With DFT-HSE06, we obtain for Hf at the Si site near the interface of orthorhombic Hf<sub>0.5</sub>Zr<sub>0.5</sub>O<sub>2</sub>(100) on a-SiO<sub>2</sub> (2.1 Å from interface 2 in a-SiO<sub>2</sub>, coordinated by 4 O) (remark: one site in one model; a metastable level; includes a wider rearrangement of the stack; not converged with the cell's size; this method missed its lab check; includes rebonding) a frozen-geometry +1 → 0 transition level above the valence-band top of orthorhombic Hf<sub>0.5</sub>Zr<sub>0.5</sub>O<sub>2</sub> of 3.47 eV, a relaxation energy after the vertical transition from charge +1 to 0 of 1.79 eV, a frozen-geometry 0 → +1 transition level above the valence-band top of orthorhombic Hf<sub>0.5</sub>Zr<sub>0.5</sub>O<sub>2</sub> of 0.18 eV, a relaxation energy after the vertical transition from charge 0 to +1 of 1.49 eV and a ΔQ between the relaxed geometries of charge states +1 and 0 of 4.5 amu^½ Å.

With DFT-HSE06, we obtain for interstitial H near the orthorhombic Hf<sub>0.5</sub>Zr<sub>0.5</sub>O<sub>2</sub>(100)/amorphous Al<sub>2</sub>O<sub>3</sub> interface (0.9 Å into the orthorhombic Hf0.5Zr0.5O2 from interface 2, bonded to 1 O at charge +1, bonded to 1 Al + 1 Hf + 1 Zr at charge -1) (remark: one site in one model; a metastable level; the H stays a proton, with its electrons on the stack's own atoms; this method missed its lab check; includes rebonding) a frozen-geometry -1 → 0 transition level above the valence-band top of orthorhombic Hf<sub>0.5</sub>Zr<sub>0.5</sub>O<sub>2</sub> of 0.36 eV, a relaxation energy after the vertical transition from charge -1 to 0 of 2.12 eV and a ΔQ between the relaxed geometries of charge states 0 and -1 of 12.6 amu^½ Å.